crystal  symmetry  case  theory  average Fermi velocity [×10⁵ m/s]
CuTe$_2$  Pa$\bar{3}$  structure optimized with r2SCAN  LAK  4.46
Sc$_3$P$_2$  Pnma  relaxed using the r2SCAN functional, b the shortest axis and c the longest  HSE06  3.12
Os$_2$Al$_3$  I4/mmm  structure optimized with r2SCAN  PBEsol  5.95
MnP-type RhAs  -  relaxed using the r2SCAN functional, b the shortest axis and c the longest  r²SCAN + SOC  3.98
CaNiIn$_2$  Cmcm  r2SCAN-relaxed structure, a < c < b  r2SCAN  6.45
Li7Sn2  Cmmm  r2SCAN structure, axes c < a < b  LAK  6.30
K$_3$Au$_5$Pb  Imma  r2SCAN-relaxed structure, a < c < b  LAK  6.50
ScPtGa  Pnma  relaxed using the r2SCAN functional, b the shortest axis and c the longest  r2SCAN  5.97